Q: What does PBEsol give for BaAl2TiO6 in R3 (ordering with R3 symmetry, 67% of pairs unlike)?
A: The average volume per atom is 13 A^3/atom.